Calculated properties

- InRh4Hf3 in No. 166: DFT (PBEsol) density of states within about 0.4 eV of the Fermi level 0.708 states/eV per atom